rhombohedral SrPtI6 (R-3m) | TASK (remark: doubtful) | electron effective mass 0.17 m₀
DyInSe2 (R-3m) | r2SCAN | density of states within about 0.2 eV of the Fermi energy 0.903 states/eV per atom | mean magnitude of the group velocity on the Fermi surface 1.060 10⁵ m/s | spin polarization P close to the Fermi level -77.22 % | largest on-site spin moment 4.692 μ_B
monoclinic MgMnMo2O8 (P2), -0.5% biaxial strain in the (010) plane | PBEsol | magnetization M 0.42 μB/atom
tetragonal Ca2FeIr4Ge3 (P-4m2) | v2-sregTM | magnetization M 0.32 μB/atom
Pt5Ag4 (I4/m) | PBEsol | density of states within about 0.2 eV of the Fermi energy 0.546 states/eV per atom
Cd2Hg2S2SeTe (Amm2) | PBEsol | formation enthalpy -0.33 eV/atom
cubic Sr6In2O (Fm-3m), +0.5% uniaxial strain along [111] | r2SCAN | volume per atom 33.9 A^3/atom
americium(III) oxybromide (AmOBr), isolated sheet, +0.75% biaxial strain in its plane | TM | largest on-site spin moment 5.980 μ_B
orthorhombic MgHg2SSe2 (Cmc2_1) | LDA (remark: doubtful: it includes the strain energy of another functional's geometry) | formation enthalpy -0.60 eV/atom
monoclinic C7H3IN4 (P2_1), at 1.5 GPa | GLLB-SC | direction-averaged hole mass m_h (harmonic mean) 1.812 m₀
hexagonal Ti2CuAl3 (P6_3/mmc), +2.4% shear strain between [11-20] and [0001] | PBEsol | magnetization M 0.11 μB/atom
hexagonal Ta4SnC2Se (P-6m2) | r2SCAN | a-axis length 3.344 Å | c-axis lattice parameter 12.64 Å | density ρ 12.83 g/cm^3 | mean distance to the closest neighbouring atom 2.364 Å
trigonal SrCaNI (P-3m1), P3m1 order with 50% unlike pairs | PBEsol | total-energy difference E − E(ordered P63mc) 0.388 meV per atom
trigonal WSn3S2Se6 (P3m1) | N12 | density of states within about 0.4 eV of the Fermi energy 0.244 states/eV per atom
monoclinic Be2HgZnTeSe3 (Cm), -1.6% biaxial strain in the (001) plane | r2SCAN | electron effective mass 0.16 m₀
monoclinic C8H7NS2 (P2_1) | r²SCAN+D4 | formation enthalpy -0.01 eV/atom